Calculated properties

The (001) surface of Zr6Sn2O (P4/mnc) was studied in DFT (PBEsol), where its surface energy equals 1.6 J/m². Within r2SCAN meta-GGA, the hexagonal Rh12Er2Ge7 (21-31) surface (P-6) is found to have a surface energy of 1.8 J/m². Within r2SCAN meta-GGA, the tetragonal Sn7Mn5 (100) surface (I4mm) is found to have a surface energy of 0.7 J/m². the hexagonal AlFeMn (11-23) surface (P6_3/mmc) was studied in r2SCAN meta-GGA (remark: perhaps lowered by a distortion), where its surface energy equals 1.9 J/m². the cubic Mn2ZnTe4 (210) surface (Fd-3m) was studied in r2SCAN meta-GGA, where its surface energy equals 0.4 J/m². The (101) surface of Ca2Au7Al3 (P2/m) was studied in r2SCAN meta-GGA, where its surface energy equals 1.0 J/m². Within r2SCAN meta-GGA, a (100) slab of michenerite (PdBiTe) is found to have a surface energy of 0.5 J/m². The (010) surface of PrAu2In4 (Pnma) was studied in r2SCAN meta-GGA, where its surface energy equals 0.8 J/m². Within r2SCAN meta-GGA, the tetragonal HgAg2GeTe4 (001) surface (I-4) is found to have a surface energy of 0.3 J/m². the tetragonal ZnCo4 (121) surface (I4/m) was studied in r2SCAN meta-GGA, where its surface energy equals 2.0 J/m². the monoclinic BiTmSr2O6 (111) surface (P2_1/c) was studied in r2SCAN meta-GGA, where its surface energy equals 1.3 J/m². Within r2SCAN meta-GGA, the ω-hafnium metal (21-30) surface is found to have a surface energy of 2.2 J/m². Within r2SCAN meta-GGA, the trigonal La2BaO2 (12-32) surface (P-3m1) (remark: perhaps lowered by a distortion) is found to have a surface energy of 0.5 J/m². Within r2SCAN+rVV10, the trigonal LaLi3As2 (01-12) surface (P-3m1) is found to have a surface energy of 0.8 J/m². the tetragonal Sn2AlZr5 (210) surface (I4/mcm) was studied in DFT (PBEsol), where its surface energy equals 1.8 J/m². the murdochite-type MnNi6O8 (100) surface was studied in r2SCAN+U, where its surface energy equals 1.2 J/m². Within r2SCAN meta-GGA, the full-Heusler AlMnNi2 (210) surface is found to have a surface energy of 2.2 J/m². The (100) surface of Ba3Ta4O12 (Im-3m) was studied in r2SCAN meta-GGA, where its surface energy equals 1.1 J/m². Within r2SCAN meta-GGA, the hexagonal Lu6Ca2SrO12 (11-20) surface (P-6) is found to have a surface energy of 1.2 J/m². the rhombohedral Zr4BaS8 (0001) surface (R-3m) was studied in r2SCAN meta-GGA, where its surface energy equals 0.3 J/m². the cubic Cd3HgTe4 (210) surface (P-43m) was studied in r2SCAN+rVV10, where its surface energy equals 0.4 J/m². The (20-1) surface of CrTi3Te6 (C2/m) was studied in r2SCAN meta-GGA, where its surface energy equals 0.3 J/m². the tetragonal In4SbSe3 (101) surface (I4/mmm) was studied in r2SCAN+rVV10, where its surface energy equals 0.5 J/m². the rhombohedral RuTa4 (0001) surface (R-3m) was studied in r2SCAN meta-GGA, where its surface energy equals 2.9 J/m². Within r2SCAN meta-GGA, the tetragonal GeMoO4 (100) surface (I4_1md) is found to have a surface energy of 1.1 J/m². The (001) surface of Cr3Rh7 (Amm2) was studied in r2SCAN meta-GGA, where its surface energy equals 2.4 J/m². the cubic SnCa6O8 (311) surface (Fm-3m) was studied in r2SCAN meta-GGA, where its surface energy equals 1.4 J/m². the orthorhombic SnGa3Ba2 (011) surface (Fmmm) was studied in r2SCAN meta-GGA, where its surface energy equals 0.8 J/m². the orthorhombic Re2Sc5C7 (010) surface (Cmmm) was studied in r2SCAN meta-GGA, where its surface energy equals 2.2 J/m². the trigonal AlInS2 (0001) surface (P3m1) was studied in r2SCAN+rVV10, where its surface energy equals 0.1 J/m². Within r2SCAN+rVV10, the orthorhombic calcium zirconium trioxide (101) surface (Pnma) is found to have a surface energy of 1.5 J/m². The (114) surface of Y3Zn4Si4 (Immm) was studied in r2SCAN meta-GGA, where its surface energy equals 1.1 J/m².